First-principles data

Ba2LaCoO6 in Fm-3m, +2% biaxial strain in the (001) plane by GAM => largest atomic spin magnetic moment 1.581 μB